First-principles data

crystal & symmetry & functional & result \\
\hline
La5Bi4Sb & Immm & PET-OMat-S (machine-learned potential) & VRH shear modulus G 23.28 GPa; isotropic Young's modulus in the Voigt–Reuss–Hill (VRH) scheme 59.92 GPa; Poisson's ratio from the Hill-averaged bulk and shear moduli 0.287; polycrystalline P-wave velocity 3.224 km/s; transverse wave speed c_T in a polycrystalline solid 1.762 km/s; Θ_D (elastic) 176.2 K \\
Pt12CuNi2 & I4/m & EAM (force field) & VRH shear modulus G 73.00 GPa; isotropic Young's modulus in the Voigt–Reuss–Hill (VRH) scheme 201.1 GPa; elastic stiffness constant C11 354.7 GPa; elastic stiffness constant C12 223.4 GPa; elastic stiffness constant C13 241.9 GPa; elastic stiffness constant C33 342.2 GPa \\
Na2MgH4 & I4/mmm, No. 139 & DFT (PBEsol) & VRH shear modulus G 23.50 GPa; isotropic Young's modulus in the Voigt–Reuss–Hill (VRH) scheme 56.44 GPa; elastic stiffness constant C11 61.77 GPa; elastic stiffness constant C12 13.02 GPa; elastic stiffness constant C13 18.53 GPa \\
Co4Ni3Ga & I4/mmm, No. 139 & MACE-MPA-0 (machine-learned potential) & VRH shear modulus G 85.18 GPa; isotropic Young's modulus in the Voigt–Reuss–Hill (VRH) scheme 222.3 GPa; elastic stiffness constant C11 276.7 GPa; elastic stiffness constant C12 171.2 GPa; elastic stiffness constant C13 150.6 GPa; elastic stiffness constant C33 228.6 GPa \\